[optB88-vdW//rev-vdW-DF2] the reaction CHCHCHC* + O* → CCHCHC* + OH* on Rh(100) (remark: the same calculation in rev-vdW-DF2 missed its lab check): activation barrier from the separately adsorbed reactants = 0.87 eV
[optB88-vdW//rev-vdW-DF2] reaction AlH₃Cl* + NiCl* → AlH₂Cl* + NiHCl* on the Al-terminated Ni₂Al₃(101̄1) surface (remark: the same calculation in rev-vdW-DF2 missed its lab check): activation barrier from the separately adsorbed reactants = 0.60 eV
[rev-vdW-DF2] the reaction Ru(EtCp)(dmpd)* + O* → Ru(EtCp)* + CH3C(CH2)CHC(CH3)CH2O* on Ru(0001) precovered with 7.5 O per nm², 1.59 nm² cell, dmpd: 2,4-dimethylpentadienyl (remark: this method missed its lab check on clean surfaces' barriers; the barrier may be too low, as DFT didn't follow the whole path; the path may rise further; only an estimate, as no saddle converged): activation barrier from the separately adsorbed reactants = 3.13 eV
[rev-vdW-DF2] reaction CH₃C(O)O* + O* → CH₂C(O)O* + OH* on the Ir(100) surface (remark: this method missed its lab check; the barrier may be too low, as DFT didn't follow the whole path; a lower minimum lies just before the saddle): activation barrier from the separately adsorbed reactants = 1.21 eV